First-principles data

reaction CrO2(NH2)2(g) + e⁻ → CrO2(NH2)⁻(g) + NH2⁺(g) + e⁻ | r2SCAN-D4//ωB97X-D3(BJ) (remark: not checked against measurements; the double hybrid and the other functionals disagree; a structure keeps a stray imaginary mode) | reaction threshold energy from thermochemistry at 0 K: 12.16 eV
gas-phase dissociative electron attachment e⁻ + Mo(NtBu)2Br → Mo(NtBu)Br⁻ + NtBu | r2SCAN-D4//ωB97X-D3(BJ) (remark: not checked against measurements) | reaction threshold energy from thermochemistry at 0 K: 3.50 eV
the gas-phase dissociative electron attachment e⁻ + YF2 → YF + F⁻ | CCSD(T)//ωB97X-D3(BJ) (remark: not checked against measurements) | reaction threshold energy from thermochemistry at 0 K: 2.84 eV
electron-impact ion-pair formation from gas-phase HfHCl3 giving HfCl3⁺ and H⁻ | B2GP-PLYP-D3(BJ)//ωB97X-D3(BJ) (remark: not checked against measurements) | reaction threshold energy from thermochemistry at 0 K: 10.44 eV
gas-phase dissociative electron attachment e⁻ + AlBr3(NHMe2) → AlBr3⁻ + HNMe2 | ωB97M-V//ωB97X-D3(BJ) (remark: not checked against measurements) | reaction threshold energy from thermochemistry at 0 K: 0.39 eV
reaction GaCl(OH)(g) + e⁻ → Ga(OH)(g) + Cl⁻(g) | ωB97M-V//ωB97X-D3(BJ) (remark: not checked against measurements) | reaction threshold energy from thermochemistry at 0 K: -1.51 eV
gas-phase ion-pair formation e⁻ + RhMe(CO)2 → RhMe(CO)⁻ + CO⁺ + e⁻ | CCSD(T)//ωB97X-D3(BJ) (remark: not checked against measurements) | reaction threshold energy from thermochemistry at 0 K: 13.99 eV
gas-phase dissociative electron attachment e⁻ + MeCH=NH → CH2CHNH + H⁻, parent molecule: ethanimine | PBE0-D3(BJ)//ωB97X-D3(BJ) (remark: not checked against measurements) | reaction threshold energy from thermochemistry at 0 K: 3.15 eV
the gas-phase ion-pair formation e⁻ + AlH(OSiMe3) → Al(OSiMe3)⁺ + H⁻ + e⁻ | CCSD(T)//ωB97X-D3(BJ) (remark: not checked against measurements) | reaction threshold energy from thermochemistry at 0 K: 9.29 eV
the gas-phase dissociative ionization e⁻ + Al(vinyl)Cl → AlCl⁺ + C2H3 + 2 e⁻ | ωB97M-V//ωB97X-D3(BJ) (remark: not checked against measurements) | reaction threshold energy from thermochemistry at 0 K: 10.93 eV
gas-phase dissociative electron attachment e⁻ + Ge(allyl)Me3 → GeMe3 + allyl⁻ | PBE0-D3(BJ)//ωB97X-D3(BJ) (remark: not checked against measurements) | reaction threshold energy from thermochemistry at 0 K: 2.26 eV
gas-phase dissociative ionization e⁻ + AlMe3(C2H4) → AlMe2(C2H4) + CH3⁺ + 2 e⁻ | r2SCAN-D4//ωB97X-D3(BJ) (remark: not checked against measurements) | reaction threshold energy from thermochemistry at 0 K: 12.48 eV
electron-impact ion-pair formation from gas-phase TaCl3I giving TaCl3⁺ and I⁻ | B2GP-PLYP-D3(BJ)//ωB97X-D3(BJ) (remark: not checked against measurements) | reaction threshold energy from thermochemistry at 0 K: 7.68 eV
the gas-phase dissociative ionization e⁻ + Hf(MeCp)(NMe2)2 → Hf(MeCp)(NMe2) + NMe2⁺ + 2 e⁻ | PBE0-D3(BJ)//ωB97X-D3(BJ) (remark: not checked against measurements; a ground state's spin is unsure; the ion is taken intact, though it has a lower isomer) | reaction threshold energy from thermochemistry at 0 K: 12.58 eV
reaction GeH(OH)(g) + e⁻ → Ge(OH)⁻(g) + H(g) | PBE0-D3(BJ)//ωB97X-D3(BJ) (remark: not checked against measurements) | reaction threshold energy from thermochemistry at 0 K: 2.08 eV
gas-phase dissociative ionization e⁻ + CuCp(NH3) → CuCp⁺ + NH3 + 2 e⁻ | PBE0-D3(BJ)//ωB97X-D3(BJ) (remark: not checked against measurements) | reaction threshold energy from thermochemistry at 0 K: 8.90 eV
gas-phase dissociative electron attachment e⁻ + NiCl2(NHMe2) → NiCl2⁻ + HNMe2 | B2GP-PLYP-D3(BJ)//ωB97X-D3(BJ) (remark: not checked against measurements) | reaction threshold energy from thermochemistry at 0 K: -1.93 eV
the gas-phase dissociative electron attachment e⁻ + SnMe3(OSiH3) → SnMe2(OSiH3) + CH3⁻ | B2GP-PLYP-D3(BJ)//ωB97X-D3(BJ) (remark: not checked against measurements) | reaction threshold energy from thermochemistry at 0 K: 2.94 eV
the gas-phase dissociative ionization e⁻ + HfCl(OEt) → HfCl⁺ + OEt + 2 e⁻ | r2SCAN-D4//ωB97X-D3(BJ) (remark: not checked against measurements; the spin-orbit correction may lower a closed shell slightly too much; a structure keeps a stray imaginary mode) | reaction threshold energy from thermochemistry at 0 K: 12.10 eV
gas-phase dissociative ionization e⁻ + InMe3(SMe2) → InMe2(SMe2)⁺ + CH3 + 2 e⁻ | r2SCAN-D4//ωB97X-D3(BJ) (remark: not checked against measurements) | reaction threshold energy from thermochemistry at 0 K: 7.60 eV
ZrF4⁻/ZrF4(py) DEA channel (gas phase, intact pyridine as the neutral fragment), py: pyridine | r2SCAN-D4//ωB97X-D3(BJ) (remark: not checked against measurements) | reaction threshold energy from thermochemistry at 0 K: 0.47 eV
reaction GeCl2Br(g) + e⁻ → GeClBr(g) + Cl⁻(g) | B2GP-PLYP-D3(BJ)//ωB97X-D3(BJ) (remark: not checked against measurements) | reaction threshold energy from thermochemistry at 0 K: -1.54 eV
gas-phase dissociative electron attachment e⁻ + Co(tBu-dad) → Co + tBu-dad⁻, tBu-dad: 1,4-di-tert-butyl-1,4-diazabutadiene | PBE0-D3(BJ)//ωB97X-D3(BJ) (remark: not checked against measurements; a ground state's spin is unsure) | reaction threshold energy from thermochemistry at 0 K: 1.81 eV
GeS⁺ formation from gas-phase GeS2 (e⁻ + GeS2 → GeS⁺ + S + 2e⁻) | B2GP-PLYP-D3(BJ)//ωB97X-D3(BJ) (remark: not checked against measurements) | reaction threshold energy from thermochemistry at 0 K: 12.61 eV
gas-phase dissociative electron attachment e⁻ + SiF(OMe) → SiF⁻ + OCH3 | r2SCAN-D4//ωB97X-D3(BJ) (remark: not checked against measurements) | reaction threshold energy from thermochemistry at 0 K: 3.71 eV
electron-impact ion-pair formation from gas-phase TiClBr3 giving TiBr3⁺ and Cl⁻ | B2GP-PLYP-D3(BJ)//ωB97X-D3(BJ) (remark: not checked against measurements) | reaction threshold energy from thermochemistry at 0 K: 8.92 eV
the gas-phase dissociative ionization e⁻ + SiClBrI2 → SiClBrI + I⁺ + 2 e⁻ | B2GP-PLYP-D3(BJ)//ωB97X-D3(BJ) (remark: not checked against measurements) | reaction threshold energy from thermochemistry at 0 K: 13.20 eV
the gas-phase dissociative ionization e⁻ + SiCpMe3 → SiCpMe2 + CH3⁺ + 2 e⁻ | r2SCAN-D4//ωB97X-D3(BJ) (remark: not checked against measurements) | reaction threshold energy from thermochemistry at 0 K: 13.75 eV
the gas-phase dissociative ionization e⁻ + TiCl3(OEt) → TiCl2(OEt)⁺ + Cl + 2 e⁻ | ωB97M-V//ωB97X-D3(BJ) (remark: not checked against measurements) | reaction threshold energy from thermochemistry at 0 K: 12.03 eV
the gas-phase dissociative ionization e⁻ + Mo(CO)2(PMe3) → Mo(CO)2 + PMe3⁺ + 2 e⁻ | PBE0-D3(BJ)//ωB97X-D3(BJ) (remark: not checked against measurements; a ground state's spin is unsure) | reaction threshold energy from thermochemistry at 0 K: 10.09 eV
gas-phase dissociative electron attachment e⁻ + In(dmae) → In + dmae⁻, dmae: 2-dimethylaminoethoxo | CCSD(T)//ωB97X-D3(BJ) (remark: not checked against measurements) | reaction threshold energy from thermochemistry at 0 K: 2.11 eV
gas-phase dissociative electron attachment e⁻ + SiMe2(NiPr2) → SiMe2⁻ + NiPr2 | ωB97M-V//ωB97X-D3(BJ) (remark: not checked against measurements) | reaction threshold energy from thermochemistry at 0 K: 2.34 eV